First-principles data

optB88-vdW//rev-vdW-DF2 run on loss of one O atom from adsorbed RuO3 to the Ru(0001) surface, leaving RuO2* and O*, at a CO precoverage of 7.9 per nm², 1.02 nm² surface supercell (remark: the same calculation in rev-vdW-DF2 missed its lab check on clean surfaces' barriers; the top lies below the separated reactants or products) finished: activation barrier from the adsorbed reactant = -0.01 eV, reverse activation barrier from the separately adsorbed products = 0.82 eV, energy of the transition state less that on the clean surface, both relative to the gas = 0.76 eV
harmonic transition-state theory on rev-vdW-DF2 run on loss of one O atom from adsorbed MoOCl4 to the Mo(321) surface, leaving MoCl4* and O* (remark: this method missed its lab check on barriers; it probably has a faster way to split; only an estimate, as no saddle converged; further bonds break past the saddle) finished: log10 of the forward rate constant in s⁻¹ (200 °C) = 9.6, log10 of the forward rate constant in s⁻¹ (300 °C) = 10.1, log10 of the forward rate constant in s⁻¹ (400 °C) = 10.5, log10 of the backward rate constant in s⁻¹ (300 °C, per site at unit coverages) = 4.4, log10 of the reaction probability per collision from the gas (300 °C) = 0.0